Within r²SCAN, La3Pd2Sn3 (Cmcm, No. 63) is found to have a principal EFG component Vzz at the Pd site of 6.37 ×10²¹ V/m², an electric field gradient asymmetry η at the palladium nucleus of 0.03, a Pd quadrupolar coupling magnitude of 102 MHz and a highest ν_NQR(Pd) of 30.5 MHz. BaCdBi2 (I4/mmm, No. 139) was studied in r2SCAN+rVV10, where its Ba 5p orbital occupancy per atom equals 6.0, its centroid of the occupied Ba 5p PDOS (EF = 0) equals -13.76 eV, its Cd 4d orbital occupancy per atom equals 10, its centroid of the occupied Cd 4d PDOS (EF = 0) equals -9.28 eV, its Bi 6s orbital occupancy per atom equals 1.9 and its centroid of the occupied Bi 6s PDOS (EF = 0) equals -10.60 eV. Within r²SCAN, CuAuSb3 (P-6c2) is found to have an ε′(633 nm) of -23 and an imaginary part of the relative permittivity at 633 nm of 18. Within r2SCAN+U+rVV10, LiBaVCl6 (P312) is found to have a Weiss constant θ of 0.85 K. YScNi2Zn (Imm2) was studied in r²SCAN, where its Zn quadrupolar coupling magnitude equals 23.6 MHz and its highest ν_NQR(Zn) equals 6.70 MHz. VPdB (Cmcm, No. 63) was studied in r²SCAN, where its ε′(633 nm) equals -3.5 and its imaginary part of the relative permittivity at 633 nm equals 29. PtRuO4 (I41md, No. 109) was studied in r²SCAN, where its B0 equals 265 GPa. Within r2SCAN+rVV10 shifted to the HSE06 gap, RbC2N2I3 (Pmmn, No. 59) is found to have a photon energy hν at the 1 per micron onset of direct absorption of 4.31 eV, a computed absorption onset energy minus bandgap of 0.32 eV, a photon energy hν at the 10 per micron onset of direct absorption of 4.39 eV, a direct absorption coefficient at 589 nm of 0.00 per μm and an ideal solar cell efficiency for a 0.5 μm thick absorber with direct absorption only of 0.0 %. Within r²SCAN, orthorhombic barium plutonate is found to have an electron DOS mass mde of 4.0 m_e, a conduction band effective density of states Nc at 300 K of 2e+20 cm⁻³, a gap to the next-higher conduction band in the same spin channel of 0.00 eV, an absolute energy difference between the majority- and minority-spin conduction band edges of 1.12 eV, a hole effective mass of 2.4 m_e and a mh* (DOS) of 1.3 m_e. TlAgZrTeSeS (P21/m, No. 11) was studied in r2SCAN+rVV10, where its CIELAB lightness equals 70, its CIE a* equals -3, its CIELAB b* (+ yellow, − blue) equals 3 and its chroma in the CIE L*a*b* colour space equals 5. Within r2SCAN with spin–orbit coupling, C7H8N2OS2 (P-1, No. 2) is found to have a VB spin splitting of 0.00 meV, a linear spin-splitting coefficient for holes of 0.00 eV Å, a spin-orbit-induced spin splitting in the conduction band of 0.00 meV and a spin-splitting coefficient α for conduction electrons of 0.00 eV Å. Within r2SCAN+rVV10, CsK2AgCl4 (Cmcm) is found to have a K quadrupolar coupling magnitude of 0.985 MHz, a highest ν_NQR(K) of 0.499 MHz, a principal EFG component Vzz at the Ag site of -0.23 ×10²¹ V/m² and an electric field gradient asymmetry η at the silver nucleus of 0.42. SrAgCrTe3 (P21/m, No. 11) was studied in r2SCAN+rVV10, where its largest on-site spin moment (sphere-integrated) equals 3.24 μB. Rb4Na2BiSb (P-6m2, No. 187) was studied in r2SCAN+rVV10, where its average Rb Bader charge equals 0.67 e, its average Na Bader charge equals 0.75 e, its average Bi Bader charge equals -2.07 e and its average Sb Bader charge equals -2.11 e. Within r2SCAN+rVV10 shifted to the HSE06 gap, C13H10Cl2N2PtS (P-1, No. 2) is found to have a n(589 nm) at 23° from the a axis of 1.72, an index of refraction at 27° to the b-axis for a wavelength of 589 nm of 2.33 and a principal refractive index at 589 nm (axis inclined 42° to c) of 3.00. ZrTiIr2 (Cmcm) was studied in r²SCAN, where its R at λ = 450 nm equals 51 %, its R at λ = 550 nm equals 51 %, its R at λ = 633 nm equals 52 % and its R at λ = 650 nm equals 52 %.